Computed values

- clean ruthenium (0001) surface, inhibitor layer of benzenethiol (bound by PhSH → C6H5S* + ½ H2), 1.57 nm² supercell, coverage of 0.6 molecules/nm²: r2SCAN+rVV10 fraction of the surface covered by the molecules' van der Waals spheres 0.26, diameter of the widest opening 8.1 Å, mean height of the molecules' top atoms above the surface 2.6 Å
- TiN (100), bare, inhibitor layer of (dimethylamino)dimethyl(octyl)silane (bound by SiMe2(nOct)(NMe2) → SiC12H28N* + ½ H2), 1.78 nm² supercell, coverage of 0.6 molecules/nm²: r2SCAN+rVV10 (remark: this layer may not form) fraction of the surface covered by the molecules' van der Waals spheres 0.45, diameter of the widest opening 7.0 Å, mean height of the molecules' top atoms above the surface 5.7 Å